DFT results

| formula | symmetry | system | functional | remark | result |
|---|---|---|---|---|---|
| Al₂LaLuO₆ | I4̄2m, no. 121 | under 6 GPa pressure | PBE | - | hole mass (harmonic mean over directions) 1.082 m_e |
| Cd₂SSe | R3m, no. 160 | (0001) plane strained biaxially by +0.5% | SevenNet-0+D3(BJ) (machine-learned potential) | without LO-TO splitting | top optical phonon 255 cm⁻¹ |
| GeHf₆Mn₁₆Si₆ | R3m, no. 160 | - | PBE | - | largest spin moment on one atom 2.000 μB |
| Ag2AuSn | P3m1 | - | RPBE | - | computed band gap 0.0 eV |